compound; theory; density of states at the Fermi level with spin-orbit coupling [per eV per atom]
AlB2-type UB2; r²SCAN; 0.96